Within r²SCAN+rVV10 with HSE06 band edges, Sr-terminated SrSnO3(010) covered by Pt3Sn(111) is found to have a barrier height ΦBn of 0.96 eV.
Within r²SCAN with hybrid band edges, the GaN/a-B0.8Ti0.2O1.6 interface (remark: a learned potential made the glass; this method failed a lab check: barrier for electrons) is found to have a conduction band offset (B0.8Ti0.2O1.6 relative to GaN) of 2.40 eV.